Computed values

Calculations on SiCl₄ adsorbed at a hydroxylated wurtzite ZnO(0001) surface bearing 5.6 OH in bridging sites per nm² (intact molecule, surface coverage 0.92 nm^-2) with RPA+rSE@PBEsol//r2SCAN+rVV10 (remark: not checked against measurements; the slab has an unscreened polarization field; at best metastable, as a reacted form is lower in r2SCAN+rVV10; a bond of the surface opens) yield an E_ads (negative for stable adsorption) of -1.66 eV.
Calculations on the reaction O-H* + Ru(cymene)(chd) → O-Ru(chd)(cymene·H)* (Ru(cymene)(chd) = (1,3-cyclohexadiene)(p-cymene)ruthenium) at a full inhibitor layer of acetic acid (bound by AcOH + OH* → C2H3O2* + H2O; 0.7 per nm²) on methyl-terminated amorphous SiO₂ with residual OH (2.8 Si-CH₃ and 1.4 OH per nm²), a model of SiOCH (cell footprint 1.45 nm²) with rev-vdW-DF2//r2SCAN+rVV10 (remark: not checked against measurements; one patch of a glass that a learned potential made; the slab may have a lower form) yield a reaction energy from the separated reactants to the adsorbed products of 0.73 eV.
With RPBE, we obtain for the point defect Au_Al in face-centered cubic aluminum (remark: the same calculation in PBEsol missed its lab check) a relaxation volume of 0.0 Å³, a slope of the defect formation energy versus biaxial strain in the (111) plane (tensile positive) of 0 meV/% and a formation energy change per unit tensile strain under [100] uniaxial stress of 0 meV/%.
Calculations on a single gas-phase pair of neutral N and Pd atoms (lowest-energy spin-unrestricted solution found) with scalar-relativistic r2SCAN (remark: spin-contaminated, so the true ground state's may differ) yield a number of excess majority-spin electrons at a distance of 0.15 Å of 1.
With DFT-r2SCAN, we obtain for an In atom (bonded to 5 O; 3.31 Å from the defect) at interstitial H (charge -1; as a hydroxyl; nearest metals Zn at 2.6 Å, Ga at 2.6 Å, Ga at 2.7 Å, In at 3.3 Å and In at 3.3 Å) in amorphous In-Ga-Zn oxide (In:Ga:Zn = 1:3:2) (remark: not checked against measurements; a learned potential made the glass; metals trap two of the electrons, and in HSE06 such forms are almost never as stable as charge +1; without the cell's charged background, about 0.2 eV higher per unit of positive charge; with the core hole its sign may differ) an initial-state indium 1s core-electron binding energy minus its mean value in the film without defects of -0.05 eV and an initial-state In 1s core-level binding energy shift relative to the same atom in the defect-free structure of -0.13 eV.
With DLPNO-CCSD(T)/CBS//B3LYP-D4 plus ωB97M-V/SMD solvation, we obtain for the aqueous reaction HF + Ge(OH)(GeH3)2(SiH3) → GeH4 + GeF(OH)(GeH3)(SiH3) (undissociated molecules at 1 mol/L in pure water, no explicit solvent) (remark: checked against only a few measurements; the continuum hydrates HF too weakly) a free-energy change ΔG from reactants to products at 25 °C of -32.7 kJ/mol.
With a collision-limit estimate on r2SCAN-D4//PBE0-D3(BJ), we obtain for the gas-phase reaction Ge(CF3)4 → Ge(CF3)3 + CF3 (remark: not checked against measurements) a maximum possible log10 k∞ at 200 °C, k∞ in s⁻¹ of -10.3, a maximum possible log10 k∞ at 300 °C, k∞ in s⁻¹ of -4.9 and a maximum possible log10 k∞ at 400 °C, k∞ in s⁻¹ of -1.1.
With DFT-r2SCAN, we obtain for C on Si's site next to a vacancy of Si in zinc-blende SiGe (space group F-43m) (an ordered alloy, net spin 0 μB at charge 0 and 1 μB at charge -1) (remark: the same atoms are lower as another defect; the spin is unsure; such values missed their lab check) a lattice relaxation energy in charge state 0, starting from the relaxed structure of charge state -1 of 0.12 eV, a Huang–Rhys factor for lattice relaxation after the charge-state change -1 → 0, evaluated in charge state 0 of 12, a 1D effective phonon energy ħΩ, charge 0, 0/-1 CCD of 10 meV, a lattice relaxation energy in charge state -1, starting from the relaxed structure of charge state 0 of 0.08 eV, a Huang–Rhys factor for lattice relaxation after the charge-state change 0 → -1, evaluated in charge state -1 of 11 and a 1D effective phonon energy ħΩ, charge -1, 0/-1 CCD of 7 meV.